According to PBEsol, NaCuVO4 in Cmcm has a lattice parameter along the a axis of 5.611 Å, a unit-cell parameter b of 8.538 Å, a lattice parameter c of 6.882 Å, a density ρ of 4.059 g cm⁻³ and a mean nearest-neighbour (NN) spacing of 1.814 Å. At the PBE+D3(BJ) level, ZrCl3 in P63/mcm shows a lattice parameter along the a axis of 6.299 Å, a lattice parameter c of 5.996 Å, a density ρ of 3.185 g cm⁻³, a mean nearest-neighbour (NN) spacing of 2.539 Å, a minimum distance from Zr to its nearest neighbors of 2.539 Å and a largest Zr–ligand distance in the first coordination shell of 2.539 Å. In experiments on it, a = 6.384, c = 6.134 Å (β). In experiments on ZrCl3 (phase not stated), the density is 3 g/cm³ (291 K).